crystal & space group & method & lowest q = 0 optical phonon frequency ν_opt (minus sign if imaginary) [cm-1] \\
\hline
trigonal CdHgSSe & P3m1 & PET-MAD-S 1.6 (machine-learned potential) & 31.01 \\
trigonal HgTiN2 & P3m1 & DFT-PBE & 58.69 \\
monoclinic ScCu2InO4 & C2/m & DFT-PBEsol & 60.54 \\
hexagonal HfMoN2 & P-6m2 & DFT (r2SCAN) & 97.88 \\